DFT results

Zr4SiN2 (Cmcm) / r2SCAN / bulk elastic modulus: 185 GPa
ordered Pt3Cd0.5Zn1.5 (P2_1/m) / r2SCAN / bulk elastic modulus: 200 GPa
TiZnGa2 (P4/mmm) / r2SCAN / bulk elastic modulus: 117 GPa
Mg2CoTa2O8 (C2/c) / r2SCAN+U / bulk elastic modulus: 156 GPa
sodium nickel arsenide (NaNi4As3) (P4/mmm) / r2SCAN / bulk elastic modulus: 105 GPa
LaCoGeN (P4/nmm) / r2SCAN / bulk elastic modulus: 145 GPa
cesium strontium hydride (CsSrH3) (Pm-3m) / r2SCAN+rVV10 / bulk elastic modulus: 22 GPa
potassium cadmium oxide (K6CdO4) (P6_3mc) / r2SCAN+rVV10 / bulk elastic modulus: 42 GPa
palladium indium arsenide (Pd5InAs) (P4/mmm) / r2SCAN / bulk elastic modulus: 160 GPa
Ti2AsTe2 (R-3m) / r2SCAN+D4 / bulk elastic modulus: 40 GPa
SrTa2O6 (strontium metatantalate) (Pnma) / r2SCAN / bulk elastic modulus: 137 GPa
intermetallic Sr2IrZn (R3m) / r2SCAN+rVV10 / bulk elastic modulus: 28 GPa